Computed values

Compound  Symmetry  System  Method  ΔEf [eV]
Zr6PtPd  Pm-3  neutral Pt vacancy, 32-atom cell, from the pure elements  r2SCAN+SOC  5.09